Calculated properties

| Formula | Space group | Case | Functional | Remark | Isotropic ⁸⁹Y hyperfine coupling a [MHz] | Axial ⁸⁹Y hyperfine coupling b (A∥ = a + 2b) [MHz] |
|---|---|---|---|---|---|---|
| cubic Y2O3 | Ia-3 | Hf_Y–F_O center, charge -2, spin 1, on the Y site with 6 O at a mean 2.28 Å, about C1 symmetry, nucleus: Y with 6 O at 2.24 to 2.39 Å, 3.79 Å from the atom with the most spin | PBEsol on HSE06 geometries | hardly checked against measurements for such a metal; the orbital term is left out, and may be large; the isotropic part lacks core polarization | -11.3 | -1.40 |